formula & space group & method & computed G₀W₀ quasiparticle gap (excitonic effects neglected) [eV] \\
\hline
CaFe2O4-type MgAl$_{2}$O$_{4}$ & - & G0W0 from r2SCAN, before the exciton & 8.72 \\
spinel Mg$_{2}$GeO$_{4}$ & - & G0W0 from r2SCAN, before the exciton & 6.56 \\
cadmium zinc tin sulfide Cd$_{12}$Zn$_{3}$SnS$_{16}$ & No. 217 & G0W0 from r2SCAN, before the exciton & 1.74 \\
Ca3BN3 & P4/mmm & G0W0 from r2SCAN, before the exciton & 1.72 \\
YAlGeO$_{5}$ & No. 55 & G0W0 from r2SCAN, before the exciton & 6.89 \\
Ruddlesden-Popper Ba2SnO4 & I4/mmm & G0W0 from r2SCAN, before the exciton & 4.80 \\
strontium indium phosphide SrIn$_{2}$P$_{2}$ & No. 194 & G0W0 from r2SCAN, before the exciton & 1.12 \\
zirconium tungsten oxide ZrW$_{2}$O$_{8}$ & No. 15 & G0W0 from r2SCAN, before the exciton & 5.60 \\
SrAl$_{2}$As$_{2}$O$_{7}$ & No. 155 & G0W0 from r2SCAN, before the exciton & 7.14 \\
orthorhombic LaInO3 & Pnma & G0W0 from r2SCAN, before the exciton & 4.70 \\
NaLuO2 & R-3m & G0W0 from r2SCAN, before the exciton & 6.44 \\
Sr4ZnO5 & I4 & G0W0 from r2SCAN, before the exciton & 4.65 \\
MgZrO3 & R3c & G0W0 from r2SCAN, before the exciton & 7.22 \\
TlBC$_{4}$N$_{4}$ & No. 88 & G0W0 from r2SCAN, before the exciton & 8.04 \\
potassium molybdenum oxide K$_{2}$Mo$_{2}$O$_{7}$ & No. 2 & G0W0 from r2SCAN, before the exciton & 5.90 \\
Bi$_{2}$GeSe$_{4}$ & No. 160 & G0W0 from r2SCAN, before the exciton & 0.44 \\